DFT results

crystal, functional, remark, rate per path of hopping on the terrace (25 °C) [s⁻¹], rate per path of hopping on the terrace (100 °C) [s⁻¹], rate per path of hopping on the terrace (250 °C) [s⁻¹], rate per path of hopping on the terrace (400 °C) [s⁻¹]
lone Mg adatom at a square-microfaceted A step on Ru(0001), transition-state theory on r2SCAN+rVV10 with PBEsol's prefactor, "this method missed its lab check on barriers; the program warned about an electronic state; the slab's magnetism may be an artefact; only a scale, as the barrier is under 3 kT", 1.8e+11, 3.1e+11, 5.5e+11, 7.7e+11